compound  method  remark  result
a-Ge3PSe6  r2SCAN  a learned potential made the glass  static dielectric constant 9.14
amorphous tantalum silicon lanthanum oxide (Si/(Ta+Si+La) = 0.36, La/(Ta+Si+La) = 0.2)  HSE06  a learned potential made the glass  calculated gap with tail states 5.07 eV
a-Zr-Ti-O (cation ratio Zr:Ti = 63:37)  r2SCAN  a learned potential made the glass  static dielectric constant 25.0
amorphous Fe54B20Co20Ta6  r2SCAN  a learned potential made the glass  density 8.532 g/cm³; mean coordination 12.3; mean bond length 2.485 Å; formation energy -0.00612 eV/atom
amorphous Si75Na25 oxide  r2SCAN with HSE06's shift  a learned potential made the glass  calculated Tauc gap 6.37 eV; refractive index at 633 nm 1.497
a-S-Ge-Te (36 at.% Ge and 14 at.% Te, balance S)  r2SCAN with HSE06's shift  a learned potential made the glass  refractive index at 1550 nm 2.565
a-SiAlON (24.4 at.% Si, 15.6 at.% Al, 36 at.% O and 24 at.% N)  r2SCAN  a learned potential made the glass  static dielectric constant 7.27
a-S-Ge-Sb (30 at.% Ge and 21 at.% Sb, balance S)  r2SCAN  a learned potential made the glass  static dielectric constant 17.4
a-As-Te-Sb-Sn (30 at.% Te, 11 at.% Sb and 9 at.% Sn, balance As)  r2SCAN+rVV10  a learned potential made the glass  density 5.540 g/cm³; Young's modulus 26.9 GPa; mean coordination 2.87; mean bond length 2.695 Å; formation energy 0.0634 eV/atom
a-SiBON (34.7 at.% Si, 5.2 at.% B, 25.8 at.% O and 34.3 at.% N)  r2SCAN  a learned potential made the glass  static dielectric constant 6.35
amorphous Ge25Si8S43Se24  r2SCAN  a learned potential made the glass  static dielectric constant 6.43
a-Se-Ge-Sb (23 at.% Ge and 21 at.% Sb, balance Se)  r2SCAN with HSE06's shift  a learned potential made the glass; this method failed a lab check: Tauc gap, between like materials  calculated Tauc gap 1.15 eV